Calculated properties

We ran DFT (PBEsol) on baddeleyite-type titanium(IV) oxide (P2₁/c, #14) ([100], [010] shear strain component = +3%) and found that its E_strained − E_unstrained is 3.527 meV atom⁻¹ and its shear stress is 3.936 GPa.
When LiScNiSi (F4̄3m, #216) (ε_biax = -1.2% in the (001) plane) is calculated with Hartree-Fock, the E_strained − E_unstrained is 2.068 meV atom⁻¹ and the mean in-plane stress σ_∥ (positive = tensile) is -1.970 GPa.
When zinc-blende GaN (F-43m) (+2.25% uniaxial strain along [111], other dimensions held) is calculated with TM, the E_strained − E_unstrained is 6.989 meV atom⁻¹ and the uniaxial stress (tension positive) is 8.212 GPa.
When TaW₄ (R3̄m, #166) (ε_biax = +2% in the (112̄0) plane) is calculated with PET-OMAD-S (machine-learned potential), the E_strained − E_unstrained is 15.81 meV atom⁻¹ and the mean in-plane stress σ_∥ (positive = tensile) is 7.692 GPa.
We ran PET-OMat-S (machine-learned potential) on Rb₃TlCl₄ (I4/mmm, #139) (ε_biax = -1.5% in the (100) plane) and found that its E_strained − E_unstrained is 2.019 meV atom⁻¹ and its mean in-plane stress σ_∥ (positive = tensile) is -0.619 GPa.
We ran TM on K2NiF4-type dibarium stannate (ε_biax = -0.8% in the (001) plane) and found that its E_strained − E_unstrained is 1.631 meV atom⁻¹ and its mean in-plane stress σ_∥ (positive = tensile) is -1.698 GPa.
We ran rVV10 on WMo₃S₆Te₂ (P3m1, #156) ((0001) biaxial strain, ε_∥ = +2.4%, ε_⊥ = 0) and found that its E_strained − E_unstrained is 15.86 meV atom⁻¹ and its mean in-plane stress σ_∥ (positive = tensile) is 4.931 GPa.
We ran PET-MAD-S 1.6+D3(BJ) (machine-learned potential) on Sr5MgO6 (C2/m) (+2% biaxial strain in the (100) plane) and found that its E_strained − E_unstrained is 7.411 meV atom⁻¹ and its mean in-plane stress σ_∥ (positive = tensile) is 3.693 GPa.
We ran GFN1-xTB (tight binding) on Ga₄As₂BiP (I4̄, #82) (ε_biax = -0.8% in the (110) plane) and found that its E_strained − E_unstrained is 1.024 meV atom⁻¹ and its mean in-plane stress σ_∥ (positive = tensile) is -0.775 GPa.
When SiC (Cmmm) (+4.5% shear strain between [010] and [100]) is calculated with r2SCAN+D3(BJ), the E_strained − E_unstrained is 1.315 meV atom⁻¹ and the shear stress is 0.696 GPa.
When zinc-blende mercury(II) telluride (uniaxially strained by -1% along [111]) is calculated with hybrid DFT (HSE06), the E_strained − E_unstrained is -0.282 meV atom⁻¹ and the uniaxial stress (tension positive) is -0.426 GPa.
When double perovskite tricalcium tungstate (ε_biax = +2.4% in the (100) plane) is calculated with DFT (PBEsol), the E_strained − E_unstrained is 10.57 meV atom⁻¹ and the mean in-plane stress σ_∥ (positive = tensile) is 5.411 GPa.
When Zn₂PN₃ (Cmc2₁, #36) (ε_biax = +2% in the (010) plane) is calculated with SevenNet-0+D3(BJ) (machine-learned potential), the E_strained − E_unstrained is 7.823 meV atom⁻¹ and the mean in-plane stress σ_∥ (positive = tensile) is 5.877 GPa.
When Al2GeSe (I-42d) (+3% biaxial strain in the (001) plane) is calculated with DFT (LDA), the E_strained − E_unstrained is 11.16 meV atom⁻¹ and the mean in-plane stress σ_∥ (positive = tensile) is 2.514 GPa.
We ran DFT (r2SCAN) on SnGe3Si6 (R3m) (-1.2% biaxial strain in the (0001) plane) and found that its E_strained − E_unstrained is 3.970 meV atom⁻¹ and its mean in-plane stress σ_∥ (positive = tensile) is -2.433 GPa.
We ran DFT (PBEsol) on Ca₂HgF₆ (Immm, #71) (ε_biax = -1.2% in the (001) plane) and found that its E_strained − E_unstrained is 1.623 meV atom⁻¹ and its mean in-plane stress σ_∥ (positive = tensile) is -1.618 GPa.